Simulation summary

- single Ta atom on free-standing monolayer 1H-WS₂ with a V_WS3 vacancy complex (one W and three neighbouring S, cut from the upper face), adsorbed from above, 77-atom sheet supercell: HSE06+rVV10 on r2SCAN+rVV10 geometries highest occupied eigenvalue aligned to the electrostatic vacuum potential on the atom's side -5.69 eV, LUMO energy relative to the vacuum level on the atom's side -5.03 eV
- the reaction OH* → H* + O* on Ru(10-15): optB88-vdW//rev-vdW-DF2 (remark: not checked against measurements) ΔE_rxn (species adsorbed separately) -0.38 eV
- amorphous In-Ga-Zn-O (In:Ga:Zn = 2:1:1), O atom (bonded to 3 In and 1 Ga; 2.87 Å from the defect) at an O vacancy holding one H (charge +1; as H on metal; the missing O was bonded to 1 In, 1 Ga and 1 Zn; nearest metals Ga at 1.8 Å, In at 2.3 Å, Zn at 2.6 Å, Ga at 3.3 Å and Zn at 3.5 Å): LAK on r2SCAN geometries (remark: such values missed their lab check; a learned potential made the glass) ¹⁷O quadrupolar coupling constant C_Q 1.82 MHz
- gaseous SnCl(NMe2)2, name: chlorobis(dimethylamido)tin: B2GP-PLYP-D3(BJ)//ωB97X-D3(BJ) (remark: not checked against measurements; a ground state's spin is unsure) adiabatic ionization potential 6.93 eV
- Al_6 on α-cristobalite SiO₂(101) with 4.9 F/nm², unreacted with the surface: r2SCAN+rVV10 (remark: this method missed its lab check; rests on an intact structure that is metastable against reacting with the surface; the flat form isn't level) energy of the heaped or upright form less the flat-lying form -0.97 eV
- polar o-Hf₀.₅Zr₀.₅O₂ with 6.25% of the cations replaced by Y and 1.56% of the O sites left vacant as compensation, epitaxially strained to the (111) plane of the polar phase at -3% biaxial strain, in its own lowest-energy orientation, single Hf₁₅Zr₁₅Y₂O₆₃ SQS: PBEsol (remark: not checked against measurements) ΔE vs. polar Pca21 film -1.2 meV per formula unit
- diffusion of the Al self-interstitial along the Σ7 (321)[-111] symmetric tilt grain boundary in CsCl-type NiAl: PBEsol (remark: not checked against measurements; a path might leave an antisite behind; may depend on the cell's width; the defect's lowest form includes an antisite, and might come apart) minimum migration barrier over directions, relative to the bulk value 0.69 eV, migration barrier in the easiest direction minus the bulk's, plus the segregation energy -3.23 eV
- monoclinic hafnia, Cd dopant on a Hf site, spin-polarized, total moment 1 μB at charge state +1 and 0 μB at charge state 0: HSE06 (remark: the same atoms are lower as another defect; the host also self-traps holes; from an extrapolated curve; such barriers missed their lab check, and real ones can be far lower) ΔEb for hole capture, q = 0 (classical, from potential energy curves along the configuration coordinate) 0.04 eV, Marcus barrier for hole capture in charge state 0 0.06 eV
- TiO₂ (rutile), (001)-oriented film under 0% biaxial strain, space group P42/mnm: r2SCAN+rVV10 (remark: not checked against measurements) energy of the strained cell relative to the stress-free cell 0.0 meV per formula unit, mean in-plane stress (positive for tension) 0.0 GPa
- reaction RhH* + H* → Rh* + H2* on Si-terminated MnP-type RhSi(011) (axes b < a < c): RPBE//rev-vdW-DF2 (remark: the saddle is only one stage's, and another may be higher; DFT didn't follow the whole path) ΔE‡ from the separately adsorbed reactants 0.95 eV
- the aqueous oxidation of the Ge-Ge bond of Ge(OH)3-GeH3 (a cluster model of germanium) by H2O2, 3 further explicit waters, etchant at 1 mol/L, multistep oxidation: ωB97M-V/SMD//B3LYP-D4 (remark: this method missed its lab check) relative electronic energy of the pre-reactive complex (separated reactants set to zero) -44.6 kJ mol⁻¹, ΔE_elec of TS1 (Ge–O formation, 2 H transfers) vs. separated reactants 22.8 kJ mol⁻¹, ΔE_elec of the intermediate (adduct) vs. separated reactants 17.6 kJ mol⁻¹, electronic energy of the second transition state relative to the separated reactants (Ge-O forms, Ge-Ge breaks and O-O breaks) 61.8 kJ/mol, electronic energy of the post-reactive complex measured from the reactants at infinite separation -417.0 kJ mol⁻¹
- gas-phase exchange reaction of cobalt acetylacetonate, Co(acac)2, with AlH₃ yielding CoH(acac) and AlH₂(acac), acac: acetylacetonate: r2SCAN-D4//ωB97X-D3(BJ) (remark: not checked against measurements; one step's saddle wasn't found in DFT) transition-state enthalpy at 298 K (relative to the separated reactants, quartet path, step 2 of 2) -126.7 kJ/mol